First-principles data

Na3N (trisodium nitride) (space group Pm-3m, no. 221), C incorporated on the N sublattice, on 1 of 8 sublattice sites / DFT-PBEsol / density of states within about 0.4 eV of the Fermi level: 0.618 states/eV per atom
Ga4N2PAs(010) surface (space group Cm, no. 8), 3.5 Å thick film / DFT-PBEsol / ionization potential: 5.40 eV